DFT results

DFT-HSE06 predicts that ordered Rb$_{0.5}$Li$_{0.5}$Cl in #63 has a theoretical bandgap energy of 6.61 eV.
DFT-r2SCAN gives As8O11 in P1 a theoretical bandgap energy of 2.87 eV.